{"compound": "Si₉Ge₃N₁₆", "space_group": "P1, no. 1", "method": "LDA", "average distance from Si to its 4 nearest neighbors [Å]": 1.730}
{"compound": "SnSiGe₂", "space_group": "Cm, no. 8", "method": "GGA-PBEsol", "average distance from Si to its 4 nearest neighbors [Å]": 2.475, "average distance from Ge to its 4 nearest neighbors [Å]": 2.515}
{"compound": "Sn₃Si₂GeO₁₂", "space_group": "P2, no. 3", "method": "GGA-PBE", "average distance from Si to its 4 nearest neighbors [Å]": 1.641, "average distance from Ge to its 4 nearest neighbors [Å]": 1.775}
{"compound": "Na₂K₂SiGeAs₄", "space_group": "C2, no. 5", "method": "GGA-PBE", "average distance from Si to its 4 nearest neighbors [Å]": 2.405}
{"compound": "Si3Ge5", "space_group": "Cm", "method": "r²SCAN", "average distance from Si to its 4 nearest neighbors [Å]": 2.395, "average distance from Ge to its 4 nearest neighbors [Å]": 2.431}
{"compound": "Sn₂Si₃Ge", "space_group": "Cm, no. 8", "method": "GGA-PBE", "average distance from Si to its 4 nearest neighbors [Å]": 2.486, "average distance from Ge to its 4 nearest neighbors [Å]": 2.536}
{"compound": "Si₃GeO₈", "space_group": "C2, no. 5", "method": "GGA-PBE", "average distance from Si to its 4 nearest neighbors [Å]": 1.628, "average distance from Ge to its 4 nearest neighbors [Å]": 1.754}
{"compound": "Ge2Sn3SiN8", "space_group": "Pm", "method": "GGA-PBEsol", "average distance from Si to its 4 nearest neighbors [Å]": 1.786, "average distance from Sn to its 4 nearest neighbors [Å]": 2.024}
{"compound": "GeSiN2O", "space_group": "Cc", "method": "GGA-PBEsol", "average distance from Si to its 4 nearest neighbors [Å]": 1.714}
{"compound": "Si₂GeN₄", "space_group": "P2₁/m, no. 11", "method": "GGA-PBEsol", "average distance from Si to its 4 nearest neighbors [Å]": 1.744, "average distance from Ge to its 4 nearest neighbors [Å]": 1.830}
{"compound": "PbSiGe₁₀", "space_group": "P1, no. 1", "method": "GGA-PBEsol", "average distance from Si to its 4 nearest neighbors [Å]": 2.462}
{"compound": "SiC", "space_group": "Cm, no. 8", "method": "r²SCAN", "average distance from Si to its 4 nearest neighbors [Å]": 1.953, "average distance from C to its 4 nearest neighbors [Å]": 1.861}
{"compound": "CdSnSi2O7", "space_group": "C2", "method": "GGA-PBE", "average distance from Si to its 4 nearest neighbors [Å]": 1.645}
{"compound": "Si3GeN4O2", "space_group": "P1", "method": "GGA-PBE", "average distance from Si to its 4 nearest neighbors [Å]": 1.716}
{"compound": "TiSi₂O₆", "space_group": "C2, no. 5", "method": "GGA-PBE", "average distance from Si to its 4 nearest neighbors [Å]": 1.633, "average distance from Ti to its 4 nearest neighbors [Å]": 1.815}
{"compound": "Si", "space_group": "C2/m, no. 12", "method": "r²SCAN", "average distance from Si to its 4 nearest neighbors [Å]": 2.358}